Simulation summary

Compound & Space group & Functional & Volume per atom [Å3/atom] \\
\hline
Al₅ZnCo₄ & P4/mmm & MACE-MPA-0 (machine-learned potential) & 12.3 \\